PET-MAD-S 1.6 (machine-learned potential) gives AuNb6Zr [Amm2] a bulk modulus B of 132 GPa.

r²SCAN gives Ga2La [Fd-3m] a bulk modulus B of 71 GPa.

GFN1-xTB (tight binding) gives ordered GaP0.25As0.75 [Amm2] a bulk modulus B of 60 GPa.

GGA-PBEsol gives Au3Rb2CsSb2 [R-3m] a bulk modulus B of 20 GPa.

SevenNet-0 (machine-learned potential) gives Pd12TiSc3 [P-3m1] a bulk modulus B of 144 GPa.

GGA-PBEsol predicts that Ir2VTiY [I-4m2] has a bulk modulus B of 172 GPa.

HSE06 gives CrMoC2 [P-6m2] a bulk modulus B of 388 GPa.

MACE-MPA-0 (machine-learned potential) predicts that CsLi3Ta4Se12 [Im-3] has a bulk modulus B of 47 GPa.

MACE-MPA-0+D3(BJ) (machine-learned potential) gives Mn2HgMgTe4 [R3m] (remark: not the ground state) a bulk modulus B of 39 GPa.

GGA-PBEsol gives LiK2Sb [Cmcm] a bulk modulus B of 16 GPa.

r²SCAN predicts that Cu7Ni2 [P-31m] has a bulk modulus B of 179 GPa.

MACE-MPA-0 (machine-learned potential) predicts that AlTl2Mn5 [I4/mmm] (remark: not the ground state; doubtful: it relaxed to a cell whose proportions differ from the given one's by over 8%) has a bulk modulus B of 82 GPa.

EAM (force field) gives W5Ti2 [C2/m] a bulk modulus B of 226 GPa.

GGA-PBEsol predicts that GaAlS2Te [P43] has a bulk modulus B of 28 GPa.

PET-OMat-S (machine-learned potential) gives InCr4Mo [F-43m] (at the lattice parameters of MoCr4Al) a bulk modulus B of 266 GPa.

PET-MAD-S 1.6 (machine-learned potential) predicts that Cd2Pd5Mg [I4/mmm] has a bulk modulus B of 120 GPa.

PET-OMat-S (machine-learned potential) gives CoFe7 [Pmmm] a bulk modulus B of 141 GPa.

PET-OMat-S (machine-learned potential) gives PtRh3Ca2 [R-3m] a bulk modulus B of 128 GPa.

GGA-PBEsol predicts that WZr8 [I4/mmm] has a bulk modulus B of 99 GPa.

LDA gives SnTiSe2Te2 [P2/m] a bulk modulus B of 40 GPa.

r²SCAN predicts that SnO2 [I-42d] has a bulk modulus B of 13 GPa. Measurements on SnO2 (rutile, P42/mnm) find a bulk modulus of 211.73 GPa (298 K, isothermal, Hill average from single-crystal constants, ultrasonic pulse).

PET-OMat-S (machine-learned potential) gives Sr2NiO2ClI [I4mm] (remark: doubtful: it relaxed to a cell whose proportions differ from the given one's by over 8%) a bulk modulus B of 31 GPa.

HSE06 predicts that Al7Ti [Fm-3m] has a bulk modulus B of 98 GPa.

GGA-PBEsol predicts that LuNaSe2 [R-3m] (at the lattice parameters of NaGdSe2) has a bulk modulus B of 33 GPa.

vdW-DF2 predicts that CO2 [P42/mnm] has a bulk modulus B of 15 GPa. Experimentally, CO2 (I, Pa-3) has a bulk modulus of 6.1 GPa.

MACE-MPA-0+D3(BJ) (machine-learned potential) gives Ge2TiSiO8 [Pmmm] a bulk modulus B of 230 GPa.

SevenNet-l3i5 (machine-learned potential) gives Al8PtHgGd2Ge4 [C2/m] a bulk modulus B of 82 GPa.

PET-OMat-S (machine-learned potential) predicts that Zr6Mo [R-3] has a bulk modulus B of 88 GPa.

PET-OMat-S (machine-learned potential) predicts that ScTa6Nb2 [P-3m1] has a bulk modulus B of 154 GPa.

PET-OMat-S (machine-learned potential) predicts that BaZn2Si [P63/mmc] has a bulk modulus B of 38 GPa.

PET-OMat-S (machine-learned potential) gives Mg2TeO5 [Cmcm] a bulk modulus B of 118 GPa.

rVV10 predicts that Pt2TiS3Se3 [P3m1] (at the lattice parameters of HfPt2S3Se3) has a bulk modulus B of 37 GPa.